Calculated properties

Crystal; Space group; Functional; Result
Ni3Hf4P8; P-4m2; HSE06 hybrid DFT; "elastic stiffness c33 238.7 GPa; elastic stiffness c44 94.08 GPa; VRH Poisson's ratio 0.285"
PbCdCa; P-62m; DFT (PBEsol); formation energy -0.4 eV atom⁻¹